Within HSE06-D3(BJ)//r2SCAN+rVV10, the etch step (*O)SiCl3 + HCl(g) + H2O(g) → *OH + H2O(g) + SiCl4(g) (HCl breaking the last Si-O back bond, with H2O as the proton's relay; once the site has reacted with 2 HCl) on α-cristobalite SiO2(101) with a surface chlorine density of 4.9 nm⁻² (1.63 nm² surface cell) (remark: not checked against measurements) is found to have an energy change on co-adsorbing the two unreacted molecules (negative means bound) of -0.62 eV, a ΔE_rxn with reactants and products at infinite separation of 0.44 eV, an energy change on forming the adsorbed products from the separated reactants of -0.71 eV and an energy cost of releasing both volatile products from the surface into the gas phase of 1.15 eV.